{"compound": "TiTa₂Ge₆", "system": "thin (001)-oriented layer, thickness ≈ 14 Å, indexed as {0001} in the underlying hexagonal cell, Mo substituted for the outermost Ta", "method": "BEEF-vdW", "electronic DOS in a window of about ±0.2 eV centered on the Fermi energy [states/eV per atom]": 0.669}